Calculated properties

compound; space group; case; theory; net spin moment of the cell [μB]; largest spin moment on one atom [μB]
Cd2F5K; Immm; S-on-F substitution (SF) (3-fold site), 1 out of 20; DFT (r2SCAN); 1; 0.606